Calculated properties

## the reaction Ti(CH3)Cl3* → TiCl3* + CH3* on Si-terminated C49-TiSi2(021) (axes a < c < b)
harmonic transition-state theory on rev-vdW-DF2 results
remark: this method missed its lab check on barriers; the surface itself rearranges; DFT didn't follow the whole path
log10 k_b (s⁻¹ per site, unit coverages) at 300 °C: -6.8

## Ge–Si bond oxidation by peracetic acid in water (GeH(SiH₃)F–SiH₃ cluster model of SiGe), extra explicit H2O: 3, etchant: 1 mol/L, reaction type: multistep oxidation
ωB97M-V/C-PCM//B3LYP-D4 results
remark: this method missed its lab check; ωB97M-V's barriers for Ge and SiGe are far above those from measured etch rates
maximum Gibbs energy rise from the reactants or any minimum to a later transition state at 25 °C: 95.3 kJ mol⁻¹
log10(k_Eyring/s⁻¹) per bond at 25 °C with 1 mol/L etchant: -3.9

## amorphous InGaZnO₄ with a low mass density of 4.75 g cm⁻³, O atom (neighbours In at 2.16 Å (which has 5 O), Zn at 2.18 Å (4 O), In at 2.24 Å (5 O), In at 2.26 Å (6 O)), defect-free melt-quenched model 1, after rearrangement to a lower-energy configuration, 1 eV broadening, energies calibrated against the measured peak of ZnO
r2SCAN with a full core hole results
remark: not checked against measurements; a learned potential made the glass
maximum cross-section σ_max of the 1st of 3 O K-edge absorption peaks: 0.99 Mb
O K-edge absorption cross section at the 2nd of 3 peaks: 0.98 Mb
peak absorption cross section σ_peak at the oxygen K edge (3rd peak out of 3): 0.39 Mb

## Ge(111), with one Cl on each top Ge atom, etch step H(g) → H (on its neighbour Ge), with none of the surface's bonds parted (the first reaction of H• near the Ge-Ge back bond of (*Ge)3GeCl), 1.25 nm² cell
rev-vdW-DF2//r2SCAN+rVV10 results
remark: r2SCAN+rVV10 missed its lab check on barriers; a lower path may exist; another bond may react more easily; semilocal DFT tends to lower or remove radicals' barriers; the saddle may be that of another motion
barrier height measured from the adsorbed state: 0.10 eV
E_TS − E_separated reactants: 0.04 eV
energy barrier for the back reaction: 0.57 eV
effective activation energy E_a,eff (largest uphill climb from any state to a later one): 0.10 eV

## the aqueous cleavage of the Si-N bond of Si(NH2)3-NHSiH3 (a cluster model of silicon nitride) by H3PO4 with H3O⁺, 3 further explicit waters, etchant at 1 mol/L, its parts already together, associative path
PBE0-D3(BJ)/SMD//B3LYP-D4 results
remark: this method missed its lab check; probably overstates the barrier, as another protonated group would leave first; ωB97M-V's Si-N barriers are far below those from measured etch rates
maximum Gibbs energy rise from the reactants or any minimum to a later transition state at 25 °C: 43.7 kJ mol⁻¹
base-10 logarithm of the per-bond Eyring rate in s⁻¹ at 25 °C and a pre-associated etchant concentration of 1 mol L⁻¹: 5.1

## SrAlGe (space group P-6m2, #187), r²SCAN geometry
DFT (r2SCAN) results
remark: the lattice has imaginary phonons at 295 K in one or more functionals
specific Sharvin conductance, (0001) plane: 0.296 ×10¹⁵ S/m²
specific Sharvin conductance, (10-10) plane: 0.414 ×10¹⁵ S/m²
specific Sharvin conductance, (11-20) plane: 0.411 ×10¹⁵ S/m²
specific Sharvin conductance, (10-11) plane: 0.382 ×10¹⁵ S/m²

## amorphous indium zinc oxide with an atomic In:Zn ratio of 1:5, In atom (neighbours O at 2.16, 2.17, 2.17 and 2.23 Å; H at 1.76 Å; nearest metal Zn at 3.05 Å; 1.76 Å from the defect) at an O vacancy holding two H (charge +2; as one H on metal and a hydroxyl; the missing O was bonded to 3 In; nearest metals In at 2.1 Å, In at 2.2 Å, In at 2.9 Å, Zn at 3.5 Å and In at 3.6 Å)
DFT (r2SCAN) results
remark: such values missed their lab check, which had only other elements; a learned potential made the glass
quadrupole coupling constant C_Q of ¹¹⁵In: -212 MHz
quadrupolar asymmetry parameter η_Q: 0.55

## silicon carbide (SiC) (space group P6₃mc, #186), struck C lattice atom, 4H polytype, PKA on one of the inequivalent sites with 4 Si nearest neighbors, 192-atom supercell at 0 K, recoil along [0.59 -1 0.41 -0.04], 34° from the direction to a bonded neighbor, impact parameter 0.4 Å with the C atom 3.0 Å ahead, single trajectory at a PKA energy of 29.7 eV
HSE06 on r2SCAN geometries results
remark: not checked against measurements
stored energy of the relaxed damage: 11.96 eV

## reaction Rh(CH2CHCHCH2)Cp(g) + 47/4 O2(g) → Rh(s) + 9 CO2(g) + 11/2 H2O(g)
CCSD(T) with measured sublimation enthalpies results
reaction enthalpy at 298 K: -53.45 eV

## amorphous SiO₂ film surface with an areal OH density of 4.1/nm², reaction [C5H9O2]* + Ru(EtCp)2 → EtCp* + [C5H9O2]Ru(EtCp) (Ru(EtCp)2 = bis(ethylcyclopentadienyl)ruthenium) at a full inhibitor layer of pivalic acid (bound by tBuCOOH + OH* → C5H9O2* + H2O; 2.8 per nm²), less one molecule per cell,, at a gas pressure of 10 Pa, in a 1.45 nm² simulation cell
transition-state theory on ωB97M-V//r2SCAN+rVV10 results
remark: not checked against measurements; from a constrained structure, not a true saddle; one patch of a glass that a learned potential made; the final products' energy is unknown; the slab has a lower form; with estimated vibrations
common logarithm of the net per-site reaction rate in s⁻¹ at 150 °C, competition from other reactions ignored: -53.8
common logarithm of the net per-site reaction rate in s⁻¹ at 250 °C, competition from other reactions ignored: -44.2
common logarithm of the net per-site reaction rate in s⁻¹ at 350 °C, competition from other reactions ignored: -37.6

## MFM capacitor at V = 0 (film: Pca21 Hf₀.₅Zr₀.₅O₂ (001), both electrodes: Mo (110)), abrupt single-domain model, ordered alloy of 8 cation layers, bcc Mo coherently strained to the film, cubic fluorite as the polarization reference, full Al substitution of the terminal cations and 1/2 O vacancies per terminal cation at the top interface, polarized upward
PBEsol on r2SCAN+rVV10 geometries results
remark: not checked against measurements
out-of-plane internal field E_int in the film (positive if parallel to the polarization): -3.1 MV/cm

## substitutional Si on the Al site at the Σ3 (111)[1-10] symmetric tilt grain boundary of CsCl-type IrAl, one solute per 0.62 nm² of boundary area
DFT-PBEsol results
remark: not checked against measurements
min E_seg vs. substitutional solute in bulk IrAl (E_seg < 0: segregation favored): -0.97 eV

## gaseous SiPhCl2⁺, singlet, cation of: dichloro(phenyl)silicon
ωB97X-D3(BJ) results
silicon–carbon distance (centre to ligand): 1.777 Å
silicon–chlorine distance (centre to ligand): 1.963 Å
∠C–Si–Cl: 122 degrees
∠Cl–Si–Cl: 116 degrees

## CH3 adsorbed on Ir(111) precovered with 5.8 I per nm², 1.03 nm² cell
rev-vdW-DF2 results
net Bader charge of the adsorbate: -0.17 e
ΔΦ_ads: 0.02 eV
highest harmonic vibrational frequency of the adsorbate: 3027 cm⁻¹

## one Ti atom on suspended single-layer 1H-MoSe₂ with one O substituting for Se on the upper side, adsorbed from below
r2SCAN+rVV10 results
Bader charge on the Ti atom: 1.11 e
μ_Ti (Hirshfeld): 2.15 μ_B
total magnetisation: 4 μ_B
d_min(Ti–Se): 2.46 Å
d_min(Ti–Mo): 3.13 Å

## bare (0001) face of ruthenium, reaction Hf(MeCp)2Me(OMe) → Hf(MeCp)2(OMe)* + Me* (Hf(MeCp)2Me(OMe) = methoxo(methyl)bis(methylcyclopentadienyl)hafnium) at a full inhibitor layer of trimethoxy(propyl)silane (bound by Si(nPr)(OMe)3 → SiC6H15O3* + ½ H2; 1.9 per nm²), at a gas pressure of 10 Pa, in a 1.57 nm² simulation cell
transition-state theory on r2SCAN+rVV10 results
remark: not checked against measurements; a product has no bond to the surface, and might desorb; an unconfirmed saddle; the product can fall back, so it assumes a further step that takes 1 s; with estimated vibrations
common logarithm of the net per-site reaction rate in s⁻¹ at 150 °C, competition from other reactions ignored: -21.3
common logarithm of the net per-site reaction rate in s⁻¹ at 250 °C, competition from other reactions ignored: -18.8
common logarithm of the net per-site reaction rate in s⁻¹ at 350 °C, competition from other reactions ignored: -18.5